Simulation summary

According to PBEsol on rescaled r2SCAN geometries, a freestanding 1.77 nm thick membrane with (111) surface orientation, made of ruthenium monosilicide (RuSi) [#221] (21 atomic layers, Si-terminated on both sides, T = 300 K, transport along [10-1]) (remark: not checked against measurements) has a ballistic conductance per area normalized to the bulk value of 1.07 and a (σ/τ)/(σ/τ)_bulk at equal constant τ of 0.822.